Computed values

According to r2SCAN with HSE06 band edges, the Si interstitial in diamond (C) (under the most favourable growth conditions for the dopant, Δμ_Si = -0.7 eV relative to the elemental phase) (remark: a lower state may be missing; not checked against measurements) has a formation energy in the +1 charge state with the Fermi level at the valence band maximum of 15.46 eV and a formation energy in the -1 charge state with the Fermi level at the valence band maximum of 19.82 eV.